Calculated properties

SrMnIn2 (P4/nmm, tetragonal) by PET-OMat-S (machine-learned potential) (remark: doubtful: it relaxed to a cell whose proportions differ from the given one's by over 8%) -> min. optical phonon freq. at Γ (imag. as negative) 24.44 1/cm
GaAlAsSb (R3m), +2% biaxial strain in the (10-10) plane, other dimensions held by PET-MAD-S 1.6 (machine-learned potential) -> min. optical phonon freq. at Γ (imag. as negative) 63.07 1/cm
LuScAl2O6 (I-42m), on the lattice of LaScAl2O6 by SevenNet-l3i5+D3(BJ) (machine-learned potential) -> min. optical phonon freq. at Γ (imag. as negative) -250.0 1/cm
wurtzite GaP, -0.8% axial strain in the [0001] direction by PBEsol -> min. optical phonon freq. at Γ (imag. as negative) 71.87 1/cm